First-principles data

According to r2SCAN+rVV10//rev-vdW-DF2, an adlayer of acac on the Al/Rh-terminated RhAl(110) surface (1.77 nm² cell, acac: acetylacetonate) (remark: not checked against measurements) has a mean formation energy per adsorbate at 0.6 per nm², referenced to CH<sub>4</sub>(g), H<sub>2</sub>O(g) and H<sub>2</sub>(g) of 4.58 eV, a mean formation energy per adsorbate at 1.1 per nm², referenced to CH<sub>4</sub>(g), H<sub>2</sub>O(g) and H<sub>2</sub>(g) of 4.64 eV, a mean formation energy per adsorbate at 1.7 per nm², referenced to CH<sub>4</sub>(g), H<sub>2</sub>O(g) and H<sub>2</sub>(g) of 4.72 eV, a mean formation energy per adsorbate at 2.3 per nm², referenced to CH<sub>4</sub>(g), H<sub>2</sub>O(g) and H<sub>2</sub>(g) of 4.70 eV, a mean formation energy per adsorbate at 2.8 per nm², referenced to CH<sub>4</sub>(g), H<sub>2</sub>O(g) and H<sub>2</sub>(g) of 4.73 eV and a mean formation energy per adsorbate at 3.4 per nm², referenced to CH<sub>4</sub>(g), H<sub>2</sub>O(g) and H<sub>2</sub>(g) of 4.87 eV.

According to LAK on r2SCAN geometries, an O atom (bonded to 1 In and 3 Zn; 2.49 Å from the defect) at interstitial H (charge +1; as a hydroxyl; nearest metals Zn at 2.5 Å, In at 2.6 Å, In at 2.6 Å, Zn at 2.6 Å and Zn at 2.9 Å) in amorphous In-Zn oxide (In:Zn = 1:1) (remark: such values missed their lab check; a learned potential made the glass; includes a lasting rearrangement of the glass) has a NQCC C_Q for ¹⁷O of -2.30 MHz.

According to HSE06, C at the O position in β-Ga<sub>2</sub>O<sub>3</sub> (on the O site with 3 Ga neighbours at a mean 1.91 Å, net spin 1 μB at charge +3 and 0 μB at charge +2, in a metastable form at charge +3) (remark: it has rearranged away from the named sites; one charge is never the lowest (negative U); such values missed their lab check) has a reorganisation energy λ for q = +3, starting at the q = +2 equilibrium geometry of 1.30 eV, a Huang–Rhys factor S for relaxation in charge state +3 from the geometry of charge state +2 of 37, an effective phonon frequency ħΩ for charge state +3 in the +3/+2 configuration coordinate diagram of 30 meV, a reorganisation energy λ for q = +2, starting at the q = +3 equilibrium geometry of 1.47 eV, a Huang–Rhys factor S for relaxation in charge state +2 from the geometry of charge state +3 of 36 and an effective phonon frequency ħΩ for charge state +2 in the +3/+2 configuration coordinate diagram of 37 meV.

At the optB88-vdW//rev-vdW-DF2 level, the reaction Si(CH3)2(N(CH3)2)* → Si(CH3)(N(CH3)2)* + CH3* on Mo(110) (remark: the same calculation in rev-vdW-DF2 missed its lab check) shows a reaction barrier measured from the adsorbed reactant of 0.61 eV.

At the HSE06 (partly with r2SCAN force constants) + T-matrix and Boltzmann transport level, Sn at the Hf position in monoclinic HfO<sub>2</sub> (neutral, 1e20 defects/cm³) (remark: the same calculation in r2SCAN missed its lab check; the host's anharmonic force constants fit less well than usual) shows a mean phonon-defect scattering rate τ⁻¹ at 1.5 THz from the force-constant perturbation V<sub>K</sub> alone of 2.0 ns⁻¹, a mean phonon-defect scattering rate τ⁻¹ at 2 THz from the force-constant perturbation V<sub>K</sub> alone of 9.5 ns⁻¹, a mean phonon-defect scattering rate τ⁻¹ at 3 THz from the force-constant perturbation V<sub>K</sub> alone of 21 ns⁻¹, a mean phonon-defect scattering rate τ⁻¹ at 4 THz from the force-constant perturbation V<sub>K</sub> alone of 14 ns⁻¹, a mean phonon-defect scattering rate τ⁻¹ at 6 THz from the force-constant perturbation V<sub>K</sub> alone of 12 ns⁻¹ and a mean phonon-defect scattering rate τ⁻¹ at 8 THz from the force-constant perturbation V<sub>K</sub> alone of 25 ns⁻¹.

At the r²SCAN level, an In atom (bonded to 5 O at 2.08 to 2.20 Å) in amorphous In-Ga-Zn-O (In:Ga:Zn = 2:1:2) (defect-free, quenched sample 3) (remark: such values missed their lab check, which had only other elements; a learned potential made the glass) shows a C_Q(¹¹⁵In) of -167 MHz and an asymmetry parameter of the nuclear quadrupole interaction of 0.58.

At the rev-vdW-DF2//r2SCAN+rVV10 level, AlMe3 adsorbed on GaAs(110), with one OH on each top Ga and one H on each top As (coverage 0.74 per nm², intact) (remark: not checked against measurements; counts from the monomer, though the vapour can be largely dimers; the surface is metastable, as it has a lower form; at best metastable, as a reacted form is lower in r2SCAN+rVV10) shows an adsorbate binding energy E<sub>b</sub> (more negative = stronger binding) of -1.41 eV.

According to r2SCAN+rVV10, a neutral Ga atom on Si's site in Cl/Si(001)-(2×1) (2.36 nm² cell) has a mean distance from gallium in the sixth atomic layer to its bonded host neighbours of 2.38 Å, a mean length of the Ga atom's bonds to the host (in the ninth atomic layer) of 2.38 Å and a mean length of the Ga atom's bonds to the host (in the top atomic layer, without that site's Cl) of 2.38 Å.

At the rev-vdW-DF2 level, the reaction Si2H6* + I* → SiH3SiH2* + HI* on Si-terminated Mo3Si(110) (remark: not checked against measurements; an adsorbate has partly split) shows a reaction energy with each species adsorbed separately of 0.57 eV.

At the ωB97X-D3(BJ) level, gaseous SnH(OH)3⁻ (doublet, anion of: hydridotrihydroxotin) shows a Sn–H distance (center to ligand) of 1.822 Å, a minimum center–ligand bond length r(Sn–O) of 2.020 Å, a max. central atom-ligand distance d(Sn-O) of 2.128 Å, a min ∠H-Sn-O of 94 °, a widest angle at tin between Sn–H and Sn–O bonds of 177 ° and a smallest ∠(O–Sn–O) of 88 °.

At the transition-state theory on HSE06-D3(BJ)//r2SCAN+rVV10 level, bis(ethylcyclopentadienyl)ruthenium adsorbed on a full inhibitor layer of HCOOH (bound by HCOOH + OH* → CHO2* + H2O; 1.4 per nm²), less one molecule per cell, on methylated a-SiO<sub>2</sub> representing SiOCH, with surface densities of 2.8 nm⁻² for Si-CH<sub>3</sub> and 1.4 nm⁻² for OH (1.45 nm² cell) (remark: not checked against measurements; one patch of a glass that a learned potential made; the slab may have a lower form; with estimated vibrations) shows an Arrhenius desorption activation energy of the intact molecule at 250 °C of 0.65 eV, a decadic logarithm of the molecular desorption rate constant in s⁻¹ at 150 °C of 10.5, a decadic logarithm of the molecular desorption rate constant in s⁻¹ at 250 °C of 12.0 and a decadic logarithm of the molecular desorption rate constant in s⁻¹ at 350 °C of 13.0.

At the DD-PBE0 level, a-In-Ga-Zn-O (In:Ga:Zn = 3:1:1) containing an O_i defect (at a site where it rests at charge 0 as a peroxide ion, with O bonded to In at 2.26 Å, In at 2.29 Å, In at 2.31 Å, and O bonded to In at 2.27 Å, In at 2.28 Å, Fermi level at the conduction band minimum, against ½O2) (remark: a learned potential made the glass; not checked against measurements, and a related check on crystals missed; one site in one model) shows an energy of formation for charge state 0 of 0.50 eV and an energy of formation for charge state -2 of -0.52 eV.

At the PBE0-D3(BJ)//ωB97X-D3(BJ) level, the gas-phase dissociation Si(OH)2(OEt) → Si(OH)(OEt) + OH (remark: not checked against measurements) shows a D_0 of 3.43 eV.

According to HSE06 on r2SCAN+rVV10 geometries, Sc-doped layered hexagonal AlN (41.7% of cation sites, layers held flat) (clamped to the wurtzite phase's (0001) plane at -3% biaxial strain, one quasi-random Al28Sc20N48 cell) (remark: this method missed its lab check) has a computed electronic band gap (counting any defect levels) of 2.37 eV.

According to r2SCAN ΔSCF on r2SCAN+rVV10 geometries, an N atom (in C12H31N4W; bonded to H, 2 C and W; donating an H bond to O) of reacted W(NtBu)2(NMe2)2 (turned into C12H31N4W (with H from the slab, on O)) on non-crystalline Al<sub>2</sub>O<sub>3</sub> carrying 7.2 OH per nm² of surface (coverage 0.45 per nm²) (remark: its lab check passed, but had no case like this; one small patch, and a learned potential made the glass; the surface is metastable, as it has a lower form; other products may be lower) has a N 1s BE (vs. E<sub>vac</sub> of the adsorbate-free surface, one-point calibration to experiment) of 405.16 eV.

According to rev-vdW-DF2, CHCHCHC adsorbed on the Al/Sc-terminated Al<sub>3</sub>Sc(111) surface has a minimum bond length from adsorbed-species carbon to surface aluminum of 1.98 Å, a minimum bond length from adsorbed-species carbon to surface scandium of 2.24 Å, a max. C-C bond length (adsorbate) of 1.44 Å and a longest carbon-hydrogen bond length in the adsorbate of 1.11 Å.